{"formula": "In0.375Ga0.625Sb/In0.125Ga0.875Sb on GaSb(001)", "xc": "HSE06 + spin-orbit coupling", "electron barrier from the first layer into the second [eV]": 0.042, "hole barrier from the first layer into the second [eV]": 0.082, "calculated first layer's gap [eV]": 0.329, "calculated second layer's gap [eV]": 0.453}
{"formula": "Pt3Te4(0001) [R-3m]/Cu2CdSiS4(110) [Pmn21]", "xc": "r2SCAN+rVV10 with HSE06 band edges", "remark": "this method failed a lab check: a barrier's change between two metals on one substrate", "electron barrier [eV]": 1.61, "hole barrier [eV]": 0.75}
{"formula": "CoSi2(110) [Fm-3m]/Al4CO4(110) [Cmc21]", "xc": "r2SCAN+rVV10 with HSE06 band edges", "remark": "this method failed a lab check: a barrier's change between two metals on one substrate", "electron barrier [eV]": 2.25, "hole barrier [eV]": 2.96}
{"formula": "Rb2Se(111) [Fm-3m]/MoS2(0001) [P63/mmc] junction", "xc": "r2SCAN+rVV10", "work of separation [J/m²]": 0.28, "shortest distance across [Å]": 3.55, "interface dipole [eV]": -1.63}
{"formula": "VPt3 on top of GaN(000-1)", "xc": "r²SCAN", "interface energy [J/m²]": 1.39}
{"formula": "PtSeS on WTeSe", "xc": "r2SCAN+rVV10 with HSE06 band edges", "electron barrier from the lower sheet into the upper [eV]": -0.620}
{"formula": "Lu3Si5 on top of 6H-SiC(000-1)", "xc": "r²SCAN", "interface energy [J/m²]": 1.28}
{"formula": "W(110)/MgSiN2(100) interface", "xc": "r2SCAN+rVV10", "remark": "this method failed its lab check", "work of separation [J/m²]": 2.54, "work of adhesion (at most twice the metal's surface energy) [J/m²]": 2.54, "contact angle [degrees]": 110}